Simulation summary

- CrIr (P6̄m2, no. 187), Pd-on-Ir substitution (Pd_{Ir}), substituted fraction x = 1/18: MVS density of states within about 0.4 eV of the Fermi level 0.958 states/eV per atom
- La5Rh2Ge (Fmmm), neutral Ge-on-Rh antisite, 32-atom cell: hybrid DFT (HSE06) density of states within about 0.4 eV of the Fermi level 0.653 states/eV per atom
- Ge₂La₃PdSn₃ (P31m, no. 157), neutral vacancy on the Sn sublattice (V_{Sn}), 27 atoms/cell: DFT (LDA) density of states within about 0.4 eV of the Fermi level 0.568 states/eV per atom
- AlB3P2As2 (P3m1): DFT-PBEsol density of states within about 0.4 eV of the Fermi level 0.207 states/eV per atom